Calculated properties

At the r²SCAN+rVV10 level, rock-salt CaO with 1 Be for Ca in 16 formula units (stress-free, space group R3m) (remark: not checked against measurements) shows an average Ca bond length of 2.376 Å, a smallest nearest-neighbor distance around Ca of 2.220 Å, a Ca-site ECoN of 5.8, a maximum displacement d_max of Ca from its ideal site of 0.14 Å, an average Be bond length of 1.624 Å and a smallest nearest-neighbor distance around Be of 1.624 Å.